1. bare α-Al2O3(0001), surface Al atom (bonded to 5 O; 1.5 Å below the adsorbate-free surface's top heavy atom; one of 2 alike) beside reacted SiHCl3 (split into Cl2HSi (on Al and O) and Cl (on Al)), coverage 0.73 per nm²: HSE06 ΔSCF on r²SCAN+rVV10 geometries (remark: its lab check passed, but had no case like this; its calibration, in a metal, may not carry over; other products may be lower) Al 2p3/2 XPS peak position on a binding-energy scale zeroed at the adsorbate-free surface's vacuum level and calibrated with one measured line 78.79 eV